Computed values

[HSE06@PBE] BiAsSeTe2 [R3m] (remark: doubtful: the step to a band edge, which was taken from another method's bands, may not hold here): calculated band gap = 0.00 eV
[MS2] Pb3Se2SnTe2 [I4/mmm, No. 139]: calculated band gap = 0.00 eV